DFT results

| compound | symmetry | case | method | remark | result |
|---|---|---|---|---|---|
| gas-phase dissociative electron attachment e⁻ + SiMe2(NHSiMe3) → SiMe2 + NHSiMe3⁻ | - | - | CCSD(T)//ωB97X-D3(BJ) | not checked against measurements | thermochemical onset at 0 K 1.84 eV |
| α-cristobalite SiO2(101) with 4.9 single silanols per nm² | - | O atom (in F4HOW; bonded to H and W; donating an H bond to O) of the adsorbed product of the step O-WF5* + H2O → O-WF4(OH)* + HF (earlier: WF6 binds at O-H and loses F as HF), coverage 0.61 per nm² | PBEsol ΔSCF on r2SCAN+rVV10 geometries | not checked against measurements; the product may have lower forms | O 1s binding energy shift relative to O bonded to 2 H in gas-phase H2O -1.60 eV |
| gas-phase reaction TiCp2(OMe)2 → TiCp2(OMe) + OMe | - | - | a collision-limit estimate on ωB97M-V//PBE0-D3(BJ) | not checked against measurements; unsure, as CCSD(T) disagrees | log10 of the upper-bound first-order rate constant (s⁻¹) in the high-pressure limit at 200 °C -8.7; log10 of the upper-bound first-order rate constant (s⁻¹) in the high-pressure limit at 300 °C -3.8; log10 of the upper-bound first-order rate constant (s⁻¹) in the high-pressure limit at 400 °C -0.3 |
| gas-phase dissociation Ta(NEt2) → Ta + NEt2 | - | - | r2SCAN-D4//ωB97X-D3(BJ) | not checked against measurements; an atom's spin-orbit lowering may be too small | BDE at 0 K 3.65 eV |
| Rh⁻ + NH3 channel in DEA to Rh(NH3) in the gas phase | - | - | PBE0-D3(BJ)//ωB97X-D3(BJ) | not checked against measurements; an atom's spin-orbit lowering may be too small | thermochemical onset at 0 K -0.15 eV |
| amorphous In-Ga-Zn oxide (In:Ga:Zn = 4:1:1) | - | H atom (of a hydroxyl; nearest O at 1.015 and 1.57 Å; its O has Zn at 2.05 Å (which has 4 O), In at 2.16 Å (6 O), In at 2.16 Å (6 O)) at interstitial H (charge +1; as a hydroxyl; nearest metals Zn at 2.2 Å, Zn at 2.3 Å, In at 2.7 Å, In at 2.7 Å and In at 2.8 Å) | r2SCAN | such values missed their lab check, which had only other elements; a learned potential made the glass; includes a lasting rearrangement of the glass | NQCC C_Q for ²H 0.161 MHz; electric field gradient asymmetry parameter 0.05 |
| amorphous Al2O3 with 7.2 OH/nm² | - | reaction O-H* + MoOCl4 → O-MoOCl3* + HCl at a full inhibitor layer of butylphosphonic acid (bound by BuPO3H2 + OH* → PC4H10O3* + H2O; 5.4 per nm²), less one molecule per cell,, surface cell area 1.11 nm² | optB88-vdW//r2SCAN+rVV10 | not checked against measurements; from a constrained structure, not a true saddle; one patch of a glass that a learned potential made; the reference layer relaxed to a lower form; the slab has a lower form; the true top may be higher | TS energy relative to separated reactants 0.88 eV; activation energy from the adsorbed state 1.99 eV; change in transition-state energy on inhibition, inhibited minus uninhibited, most favourable site on each surface 2.08 eV |
| O-transfer step from adsorbed RuO(CH2CHCHCH2) to the Ru(0001) surface, RuO(CH2CHCHCH2)* → Ru(CH2CHCHCH2)* + O* | - | - | harmonic transition-state theory on optB88-vdW//rev-vdW-DF2 | the same calculation in rev-vdW-DF2 missed its lab check on barriers | log10 of the rate constant of the forward reaction in s⁻¹ at 200 °C 9.8; log10 of the rate constant of the forward reaction in s⁻¹ at 300 °C 10.3; log10 of the rate constant of the forward reaction in s⁻¹ at 400 °C 10.7; log10 of the reverse rate constant in s⁻¹ at 300 °C, per site at unit coverages 8.8 |
| gas-phase dissociative electron attachment e⁻ + Htfac → CF3C(OH)CHC(O)CH2 + H⁻ | - | parent molecule: trifluoroacetylacetone (enol) | PBE0-D3(BJ)//ωB97X-D3(BJ) | not checked against measurements | thermochemical onset at 0 K 3.34 eV |
| Ag | Fm-3m | free-standing 0.73 nm thick (110) film, 5 atomic layers | PBEsol on rescaled r2SCAN geometries | not checked against measurements | per-atom excess energy E_exc vs. bulk (0 K) 0.340 eV per atom; excess energy per unit nominal surface area at 0 K 1.17 J/m² |
| gas-phase dissociation GeH3(OMe) → GeH3 + OCH3 | - | - | B2GP-PLYP-D3(BJ)//ωB97X-D3(BJ) | not checked against measurements | BDE at 0 K 3.75 eV |
| gaseous Pt(CO)2(PF3) | - | name: dicarbonyl(trifluorophosphine)platinum | binary-encounter-Bethe (BEB) theory on Hartree-Fock orbitals with an ωB97M-V threshold | not checked against measurements; Hartree-Fock's electronic state may differ from DFT's | electron-impact ionization rate constant (Maxwellian EEDF, T_e = 2 eV) 2.7e-16 m³/s; electron-impact ionization rate constant (Maxwellian EEDF, T_e = 3 eV) 2.2e-15 m³/s; electron-impact ionization rate constant (Maxwellian EEDF, T_e = 5 eV) 1.4e-14 m³/s; electron-impact ionization rate constant (Maxwellian EEDF, T_e = 10 eV) 8.3e-14 m³/s |